Simulation summary

AM05 predicts that Hf2S [P63/mmc] has a lowest optical phonon frequency at Γ (imaginary shown as negative) of 75.24 cm⁻¹. rVV10 gives Cr2Se3S [Cm] (remark: doubtful) an electron band mass of 1.68 m0.